Simulation summary

[PBEsol] Si(110) with adsorbed H covering the rest of the surface, band of the antisymmetric Si-H stretch of SiH3 bonded to Ge (one mode per cell) at the reacting site after the step Si2H6(g) → SiH3* + SiH3* (at two bonded surface atoms (bare Si and bare Ge)), cell covering 1.3 square nanometres (remark: not checked against measurements; the product may have lower forms; rough, from few k-points): absolute IR intensity A per cell (E ∥ surface, both directions summed) = 120 km/mol